| Formula | System | Functional | Remark | Minimum nonbonded Cl(ads)···Si(surf) distance [Å] | Largest Δd(W-Cl) on adsorption [Å] |
|---|---|---|---|---|---|
| Si(100)-(2×1) with one H on each dimer atom and adsorbed WCl6 | adsorbed without dissociation, 0.85/nm² | r²SCAN+rVV10 | the gap nearly closes, so it's sensitive to the cell and method | 3.36 | 0.017 |